Simulation summary

We ran MACE-MPA-0 (machine-learned potential) on rhombohedral barium lutetium oxide (Ba3Lu4O9) [R3] (biaxially strained by +2.4% in the (10-10) plane, cell otherwise fixed) and found that its energy relative to the unstrained cell is 14.51 meV/atom and its mean in-plane stress, positive in tension is 5.640 GPa.

We ran DFT-PBEsol on rhombohedral Ca3SiO5 [R3m] (biaxially strained by -3.6% in the (10-10) plane) and found that its energy relative to the unstrained cell is 22.05 meV/atom and its mean in-plane stress, positive in tension is -7.634 GPa.

When trigonal RbNaTeCl6 [P312] (uniaxially strained by -1.2% along [1-100]) is calculated with r2SCAN+D3(BJ), the energy relative to the unstrained cell is 0.117 meV/atom and the uniaxial stress, positive in tension is -0.103 GPa.

When cubic magnesium telluride (MgTe) [F-43m] (under +4.5% shear between [001] and [110]) is calculated with PET-OMat-S (machine-learned potential), the energy relative to the unstrained cell is 3.199 meV/atom and the shear stress is 0.716 GPa.

When monoclinic silver lead bromide (Ag2PbBr4) [C2/m] (biaxially strained by +1.5% in the (010) plane, cell otherwise fixed) is calculated with DFT (r2SCAN) (remark: doubtful: it relaxed to a cell whose proportions differ from the given one's by over 8%), the energy relative to the unstrained cell is 2.111 meV/atom and the mean in-plane stress, positive in tension is 0.675 GPa.

When tetragonal ordered ZnSe0.5Te0.5 [P-4m2] (uniaxially strained by +0.5% along [001]) is calculated with DFT (LDA), the energy relative to the unstrained cell is 0.048 meV/atom and the uniaxial stress, positive in tension is 0.244 GPa.

We ran bond-order (force field) on rhombohedral ordered CdSe0.5Te0.5 [R3m] (uniaxially strained by -2% along [0001]) and found that its energy relative to the unstrained cell is 2.101 meV/atom and its uniaxial stress, positive in tension is -1.001 GPa.

When orthorhombic lead tin sulfide (Pb3SnS4) [Amm2] (biaxially strained by -0.8% in the (001) plane) is calculated with rVV10, the energy relative to the unstrained cell is 1.339 meV/atom and the mean in-plane stress, positive in tension is -1.026 GPa.

We ran DFT-PBEsol on rhombohedral BaBiO3 [R-3] (+0.75% biaxial strain in the (11-20) plane) (remark: doubtful: the cells may differ in a second way, such as a distortion that only some of them made, so their differences needn't come from the stated change) and found that its energy relative to the unstrained cell is -1.398 meV/atom.

When LaInTe2 [R3m] (+1% uniaxial strain along [11-20]) is calculated with DFT-PBEsol, the energy relative to the unstrained cell is 0.301 meV/atom and the uniaxial stress, positive in tension is 0.267 GPa.

We ran PET-OMat-S (machine-learned potential) on tetragonal NbZn2Ga intermetallic [P4/mmm] (-2.25% strain along [100], no Poisson relaxation) and found that its energy relative to the unstrained cell is 5.660 meV/atom and its uniaxial stress, positive in tension is -5.254 GPa.

We ran DFT (r2SCAN) on Li2RaGeSe4 [I-42m] (-1.6% biaxial strain in the (001) plane) and found that its energy relative to the unstrained cell is 2.831 meV/atom and its mean in-plane stress, positive in tension is -1.057 GPa.